Computed values

Sc(Me-amd)3 adsorbed on Al/Sc-terminated Al3Sc(111) precovered with 6.9 H per nm², 2.03 nm² cell, Me-amd: N,N'-dimethylacetamidinate / rev-vdW-DF2 (remark: the search may have missed a lower arrangement of the layer) / minimum adsorbate–surface Sc–Al distance: 2.83 Å / minimum adsorbate–surface N–Sc distance: 2.50 Å / minimum adsorbate–surface N–Al distance: 2.15 Å / longest Sc-N bond length in the adsorbate: 2.44 Å / longest C-N bond length in the adsorbate: 1.47 Å / longest Sc-C bond length in the adsorbate: 2.67 Å